First-principles data

Crystal & Space group & Functional & Elastic tensor component C$_{33}$ [GPa] & Elastic tensor component C$_{44}$ [GPa] & Elastic tensor component C$_{66}$ [GPa] & experiment \\
\hline
CaO (calcia) & - & MS2 & 226 & 79.3 & 79.3 & C44 83 GPa \\
CrOCl (chromium(III) oxychloride) & Pmmn, #59 & r2SCAN+U+rVV10 & 34.4 & 14.1 & 62.2 & - \\
Mo2BC & Cmcm & r2SCANh & 618 & 187 & 196 & - \\
Si (silicon) & - & BLYP & 145 & 74.8 & 74.8 & C33 166.1 GPa (single crystal, sample axes, axes 1 and 2 not cube axes, laser ultrasonics group velocity), C44 79.6 GPa (cubic, single crystal, 298 K) \\